DFT results

Compound & Case & Method & Remark & Length of the shortest aluminum–oxygen bond [Å] & Longest Al-O bond distance [Å] \\
\hline
bare, unpassivated (0001) surface of the α polymorph of Al$_{2}$O$_{3}$ & surface Al atom (bonded to 5 O; 1.6 Å below the adsorbate-free surface's top heavy atom; one of 2 alike) beside intact adsorbed MoOCl4, adsorption density 0.73 nm⁻² & r2SCAN+rVV10 & partly dissociated, with a bond stretched by over 18%; a bond of the surface opens & 1.78 & 1.87 \\